Calculated properties

When gaseous BMe2(acac) (name: (acetylacetonato)dimethylborane) is calculated with r2SCAN-D4//ωB97X-D3(BJ) (remark: not checked against measurements), the VIE is 8.28 eV, the adiabatic ionization energy is 7.76 eV, the vertical electron affinity is 0.28 eV, the EA_adiab is 0.68 eV and the VDE of the anion is 0.88 eV.
We ran HISS + transition-state theory with r2SCAN prefactors on V_O in amorphous In-Zn-O (In:Zn = 1:2 at. ratio) (S5 (156-atom structural model)) (remark: a learned potential made the glass; not checked against measurements; corrected for the glass's own relaxation) and found that its E_a(D) of the defect (q = +2, 100–400 °C) is 1.79 eV and its common logarithm of the pre-exponential diffusion constant D₀ in cm² s⁻¹, charge state +2, 100 to 400 °C is 0.6.
We ran PBE0-D3(BJ) on a saddle from the learned potential OrbMol-v2 on the gas-phase ligand-exchange reaction RhH(CO)₄ + Zn(C₂H₅)₂ → Rh(C₂H₅)(CO)₄ + ZnH(C₂H₅) (remark: not checked against measurements; DFT didn't confirm this saddle) and found that its singlet transition-state energy without ZPE relative to the free reactants is 218.1 kJ/mol.
When an O atom (bonded to 2 In and 2 Zn; to 2 In and 3 Zn without the defect; 3.54 Å from the defect) at interstitial H (charge +1; as a hydroxyl; nearest metals In at 2.4 Å, Zn at 2.5 Å, Zn at 2.6 Å, In at 2.6 Å and In at 2.6 Å) in a-InGaZnO (In:Ga:Zn = 3:1:1) is calculated with DFT-r2SCAN (remark: not checked against measurements; a learned potential made the glass; without the cell's charged background, about 0.2 eV higher per unit of positive charge; with the core hole its sign may differ), the initial-state contribution to the O 1s binding energy shift from the average over O atoms in the defect-free film is -0.21 eV and the initial-state chemical shift of the O 1s XPS binding energy from the same atom's defect-free value is 0.27 eV.